PET-OMAD-S (machine-learned potential) predicts that SnSi3CGe3 (Pmm2) (-2.4% biaxial strain in the (001) plane) has an energy relative to the unstrained cell of 9.910 meV/atom and a mean in-plane stress, positive in tension of -3.499 GPa.
PET-OMat-S+D3(BJ) (machine-learned potential) predicts that willemite-II Si₃N₄ (I4̄3d, No. 220) (uniaxial [111] strain of -1.5%) has an energy relative to the unstrained cell of 3.498 meV/atom and a uniaxial stress, positive in tension of -7.770 GPa.
MACE-MPA-0 (machine-learned potential) predicts that RuNiGeSi (Pm, No. 6) ((001) plane strained biaxially by -2%) has an energy relative to the unstrained cell of 9.175 meV/atom and a mean in-plane stress, positive in tension of -5.502 GPa.
RPBE predicts that Ba₂YNbO₆ (Fm3̄m, No. 225) ((111) plane strained biaxially by +1%) has an energy relative to the unstrained cell of 1.906 meV/atom and a mean in-plane stress, positive in tension of 2.138 GPa.
GFN1-xTB (tight binding) predicts that Ga₂PAs (P3m1, No. 156) (uniaxial [0001] strain of +1.6%) has an energy relative to the unstrained cell of 2.189 meV/atom and a uniaxial stress, positive in tension of 1.866 GPa.
DFT (PBEsol) predicts that KNaTiO₃ (C2/c, No. 15) (uniaxial [010] strain of +1.5%) has an energy relative to the unstrained cell of 0.718 meV/atom and a uniaxial stress, positive in tension of 1.242 GPa.
SevenNet-0 (machine-learned potential) gives KCuVN₂ (P4̄m2, No. 115) (uniaxial [110] strain of -1%) an energy relative to the unstrained cell of 0.652 meV/atom and a uniaxial stress, positive in tension of -1.384 GPa.
PET-OMAD-S (machine-learned potential) gives M'-YTaO₄ (P2/c, No. 13) (uniaxial [001] strain of -1%) an energy relative to the unstrained cell of 0.865 meV/atom and a uniaxial stress, positive in tension of -2.296 GPa.
PET-OMat-S (machine-learned potential) gives HfSnS4 (Cmmm) (+1% biaxial strain in the (001) plane) an energy relative to the unstrained cell of 1.479 meV/atom and a mean in-plane stress, positive in tension of 1.000 GPa.
MACE-MPA-0 (machine-learned potential) predicts that MgSnAs2 (R3m) (+3% uniaxial strain along [0001], other dimensions held) has an energy relative to the unstrained cell of 4.256 meV/atom and a uniaxial stress, positive in tension of 1.545 GPa.
optB88-vdW gives In₈Te₃Se₃S₂ (P3m1, No. 156) (+2.4% uniaxial deformation along [11̄00], cell otherwise fixed) an energy relative to the unstrained cell of 3.210 meV/atom and a uniaxial stress, positive in tension of 1.274 GPa.
DFT (PBEsol) gives InGaPSb (P3m1, No. 156) ((0001) plane strained biaxially by +1%) an energy relative to the unstrained cell of 2.074 meV/atom and a mean in-plane stress, positive in tension of 1.276 GPa.
MACE-MPA-0 (machine-learned potential) gives Mn₃TeO₆ (R3̄, No. 148) (biaxially strained by +2% in the (0001) plane, cell otherwise fixed) (remark: not the ground state) an energy relative to the unstrained cell of 9.194 meV/atom and a mean in-plane stress, positive in tension of 5.471 GPa.
PET-MAD-S 1.6 (machine-learned potential) gives zinc-blende SiGe ((001) plane strained biaxially by +0.8%) an energy relative to the unstrained cell of 1.189 meV/atom and a mean in-plane stress, positive in tension of 1.054 GPa.
DFT (PBE) predicts that CuSn₄ (Ccce, No. 68) ((001) plane strained biaxially by +1%) has an energy relative to the unstrained cell of 1.167 meV/atom and a mean in-plane stress, positive in tension of 0.955 GPa.
DFT-LDA predicts that BiSbSe3 (R3m) (+1% biaxial strain in the (0001) plane) has an energy relative to the unstrained cell of 1.510 meV/atom and a mean in-plane stress, positive in tension of 0.881 GPa.